Computed values

tetragonal BaZn₂Sn₂ [I4/mmm] was studied in r2SCAN, where its B0 equals 50 GPa.
Rb2KIrH6 [Fm-3m] was studied in r2SCAN, where its B0 equals 27 GPa.
Within r2SCAN, Ta6WRh [I4/mmm] is found to have a B0 of 230 GPa.
Nb8Ga [Fmmm] was studied in r2SCAN, where its B0 equals 173 GPa.
Within r2SCAN, rhombohedral Sc₃CoNi₈ [R3m] is found to have a B0 of 161 GPa.
Within r2SCAN, VZnGa2 [I-4m2] is found to have a B0 of 121 GPa.
Within r2SCAN, cubic VRuIrZn [F-43m] is found to have a B0 of 265 GPa.
hexagonal PdAg₆Au [P-6m2] was studied in r2SCAN, where its B0 equals 118 GPa.
tetragonal SrLa₅Se₈ [I-4] was studied in r2SCAN+rVV10, where its B0 equals 66 GPa.
tetragonal titanium(II) sulfide [I4₁md] was studied in r2SCAN, where its B0 equals 150 GPa.
cubic Zr₄Co₇Ge₆ [Im-3m] was studied in r2SCAN, where its B0 equals 164 GPa.
Within r2SCAN, monoclinic BaAgMgF₆ [C2/m] is found to have a B0 of 55 GPa.
Within r2SCAN+rVV10, Y2CuTe [Cmcm] is found to have a B0 of 69 GPa.
cubic CuTa₄Te₄Se₄ [F-43m] was studied in r2SCAN, where its B0 equals 67 GPa.
orthorhombic CoFeSb₄O₁₂ [Cmmm] was studied in r2SCAN+U, where its B0 equals 198 GPa.
Sm2O2Se [P-3m1] was studied in r2SCAN, where its B0 equals 114 GPa.
NaP4N7 [C2/c] was studied in r2SCAN, where its B0 equals 116 GPa.
Within r2SCAN+rVV10, chalcopyrite MgSnSb₂ is found to have a B0 of 42 GPa.
tetragonal titanium monotelluride [P4/nmm] was studied in r2SCAN+rVV10, where its B0 equals 50 GPa.
Within r2SCAN, monoclinic Sr₂Zn₂As₃ [C2/m] is found to have a B0 of 55 GPa.
Within r2SCAN, Zr2Ni [C2/m] is found to have a B0 of 116 GPa. In the lab, Zr2Ni (CuAl2 (C16) type, I4/mcm) shows a bulk modulus of 119 GPa (extrapolated to 0 K).
L12 scandium trialuminide was studied in r2SCAN, where its B0 equals 94 GPa. Measurements on it find a bulk modulus of 99 GPa (L1_2, 298 K).
Within r2SCAN, orthorhombic BaMgTe₂O₇ [Ama2] is found to have a B0 of 85 GPa.
CaCoGe2 [Cmcm] was studied in r2SCAN, where its B0 equals 79 GPa.